At the transition-state theory on rev-vdW-DF2//r2SCAN+rVV10 level, the reaction O-AlEt2* + N2O → O-AlEt(OEt)* + N2 (oxidant's insertion; following O-H* + AlEt3 → O-AlEt2* + C2H6; the grafted Al is bonded to one O and one OH of the surface) on α-cristobalite SiO2(101) with 4.9 single silanols per nm² (1.63 nm² cell) (remark: not checked against measurements) shows a log_10 k(300 °C) for barrier crossing by the adsorbed reactant (k in s⁻¹) of 0.9 and a log_10 k(400 °C) for barrier crossing by the adsorbed reactant (k in s⁻¹) of 2.6. At the r2SCAN with a full core hole level, an O atom (neighbours Ga at 1.88 Å (which has 4 O), Ga at 1.96 Å (4 O), Zn at 2.15 Å (3 O), In at 2.16 Å (5 O); 2.33 Å from the defect) at an O vacancy (charge 0; the missing O was bonded to 2 In, 1 Ga and 1 Zn; nearest metals Zn at 1.7 Å, Ga at 2.0 Å, In at 2.4 Å, In at 2.6 Å and Ga at 3.2 Å) in non-crystalline In–Ga–Zn oxide with [In]:[Ga]:[Zn] = 4:1:1 (remark: such values missed their lab check; a learned potential made the glass) shows a chemical shift of the O K absorption edge onset vs. the same atom with the defect absent of -0.35 eV and a defect-induced shift of the same atom's O K-edge absorption centroid of -0.22 eV. According to DD-PBE0 on HSE06 geometries, the Y<sub>Hf</sub>–Cu<sub>i</sub> pair in monoclinic hafnia (P2<sub>1</sub>/c, no. 14) (charge -1, spin 1/2, about C1 symmetry, nucleus: Hf with 7 O at 2.02 to 2.32 Å and 1 Cu at 2.57 Å, 2.57 Å from the atom with the most spin) (remark: hardly checked against measurements for such a metal; this charge is never the stable one; the orbital term is left out, and may be large; the isotropic part lacks core polarization) has an isotropic hyperfine coupling constant of ¹⁷⁷Hf of 28.7 MHz and a ¹⁷⁷Hf anisotropic hyperfine parameter b (A∥ = a + 2b) of 7.62 MHz. According to rev-vdW-DF2//r2SCAN+rVV10, the etch step HCl(g) → Cl (on 1 Al) + H (on 1 OH) (HCl splitting its H-Cl bond, starting over Al and O) on hydroxylated alpha-phase Al<sub>2</sub>O<sub>3</sub>(1-102) carrying 4.1 on-top OH and 4.1 bridging OH per nm² (simulation box with 1.22 nm² in-plane area) (remark: not checked against measurements) has an E<sub>rxn</sub> (product minus isolated reactants) of -1.47 eV and a ΔE of the same dissociation, separated reactants to lowest-energy product found, bonding not necessarily as in the equation of -1.66 eV. At the r2SCAN with half a core hole level, an O atom (neighbours Ga at 1.83 Å (which has 4 O), Ga at 1.84 Å (5 O), Ga at 2.02 Å (5 O)) in amorphous In-Ga oxide (In:Ga = 1:5) (defect-free, quenched sample 4, 1 eV broadening, energy scale calibrated to ZnO's measured peak) (remark: not checked against measurements; a learned potential made the glass) shows an O K-edge σ<sub>abs</sub> at peak 1 of 3 of 0.92 Mb, an O K-edge absorption cross section at the 2nd of 3 peaks of 1.20 Mb and an O K-edge XANES peak cross-section (peak 3 of 3) of 0.51 Mb. According to r2SCAN molecular dynamics, the recoil ejection of F from the surface of TiN(111), with a full layer of F in the places of the next N (F atom 0.02 Å below the topmost atom, with 3 F-Ti bonds to the surface, 7.286 eV recoil along the outward surface normal, 0.93 nm² cell, 0 K, single trajectory) has a maximum restoring force F<sub>max</sub> on F of 3.14 eV/Å, an upward shift of the fluorine atom where the force is largest of 0.80 Å, an ejection angle from the surface normal as the F clears the surface of 1 °, a lateral kinetic energy of the F atom as it clears the surface of 0.00 eV, a kinetic energy E<sub>k</sub> of the slab as the fluorine atom comes free of the surface of 0.18 eV and a displacement of the most displaced slab atom as the fluorine atom clears the surface of 0.25 Å. At the RPBE//rev-vdW-DF2 level, Mo(CO)5 adsorbed on Si-terminated Mo5Si3(110) (remark: the same calculation in rev-vdW-DF2 missed its lab check; a ligand is bound by another atom than usual) shows a formation energy relative to Mo(s), CH<sub>4</sub>(g), H<sub>2</sub>O(g) and H<sub>2</sub>(g) of 9.21 eV. At the DD-PBE0 on HSE06 geometries level, the C<sub>O</sub>–Nb<sub>Zr</sub> pair in monoclinic zirconium dioxide (P2<sub>1</sub>/c, no. 14) (charge 0, spin 1/2, on the O site with 4 Zr at a mean 2.21 Å, about C1 symmetry, nucleus: Nb with 6 O at 1.94 to 2.33 Å and 1 C at 2.01 Å, part of the defect, 2.01 Å from the atom with the most spin) (remark: this charge is never the stable one) shows a spin-up minus spin-down electron count in the atom's Voronoi cell of -0.013 electrons. According to GGA-PBEsol, the band of the Mo-O stretch of O bonded to C and Mo (one mode per cell) at the reacting site after the step W(CO)6 → W(CO)5* + CO* on bare Mo(110) (1.1 nm² cell) (remark: the product may have lower forms) has a mean internuclear distance r of the bonds taking part in the stretch of 2.080 Å. According to ωB97M-V//ωB97X-D3(BJ), the gas-phase protonolysis MoO<sub>2</sub>F<sub>2</sub> + CH<sub>3</sub>CH(CH<sub>3</sub>)OH → MoO<sub>2</sub>(CH<sub>3</sub>CH(CH<sub>3</sub>)O)F + HF (remark: this method missed its lab check on transition metals' reaction enthalpies) has a ΔH<sub>rxn</sub> at 298 K of -0.9 kJ/mol, a Gibbs free energy of reaction at 100 °C and 1 bar of 10.7 kJ/mol, a Gibbs free energy of reaction at 200 °C and 1 bar of 14.5 kJ/mol, a Gibbs free energy of reaction at 300 °C and 1 bar of 18.2 kJ/mol and a Gibbs free energy of reaction at 400 °C and 1 bar of 22.0 kJ/mol. At the r²SCAN level, an extra Ni atom in amorphous Zn2SiO4 (charge +3, mean over cells' lowest sites) (remark: a learned potential made the glass) shows a Bader charge of Ni of 1.48 e and a total spin magnetic moment of 1 μB. According to rev-vdW-DF2, an ordered monolayer of the phosphonic acid C6H2F5O3P (R-PO(OH)2 → RPO3H* + ½ H2, R = pentafluorophenyl) on adsorbate-free RuAl(110) (Γ = 3.19 molecules nm⁻², 2/cell) (remark: r2SCAN+rVV10's magnetism here may be an artefact) has a mean molecule–substrate bond count of 3 per molecule, an average distance from the adsorbate's O to the surface Ru atoms it is bonded to of 2.35 Å and an average distance from the adsorbate's O to the surface Al atoms it is bonded to of 1.96 Å. According to optB88-vdW//rev-vdW-DF2, SiBr<sub>3</sub>CH<sub>3</sub> adsorbate on the Si-terminated (021) surface of ZrSi<sub>2</sub> (axis setting c < a < b) (remark: the same calculation in rev-vdW-DF2 missed its lab check on binding energies) has an adsorption Gibbs free energy ΔG<sub>ads</sub>(T, p) at T = 200 °C and p = 10 Pa, harmonic approximation of 0.68 eV, an adsorption Gibbs free energy ΔG<sub>ads</sub>(T, p) at T = 300 °C and p = 10 Pa, harmonic approximation of 0.93 eV and an adsorption Gibbs free energy ΔG<sub>ads</sub>(T, p) at T = 400 °C and p = 10 Pa, harmonic approximation of 1.18 eV. At the HSE06 on r2SCAN geometries level, Mg-doped 4H-SiC (P6₃mc, 1.56% of Si sites substituted, 7.6×10²⁰ cm⁻³) (neutral impurity under periodic boundary conditions, cubic-like (k) site surrounded by 4 C, site-symmetry group 3m, cell held at the undoped r2SCAN lattice, without spin-orbit coupling) (remark: not checked against measurements; another form is close in energy, and other methods may prefer it) shows a relative valence-band velocity after folding correction, at a hole filling of one per dopant of 0.91, a percentage of spectral weight left in the unfolded valence band at the level reached if each dopant contributed one hole of 78 %, a Mg share of the valence band at the Fermi level for one hole per dopant of 0.7 % and a pristine-crystal projected weight of the VB on the substituted atom at the level one hole per dopant would reach of 0.4 %. According to binary-encounter-Bethe (BEB) theory on Hartree-Fock orbitals with an ωB97M-V threshold, gaseous SbCl2(OEt) (name: dichloro(ethoxo)antimony) (remark: this method missed its lab check) has a maximum total electron ionization cross section σ<sub>max</sub> of 16.3 Å². According to HSE06 on r2SCAN geometries, a Zn atom (bonded to 5 O at 1.90 to 2.23 Å) in non-crystalline In–Ga–Zn oxide with [In]:[Ga]:[Zn] = 10:1:1 (sample 5, generated by quenching, no defect introduced) (remark: such values missed their lab check; a learned potential made the glass) has a ⁶⁷Zn NMR quadrupolar coupling parameter C_Q of -19.6 MHz.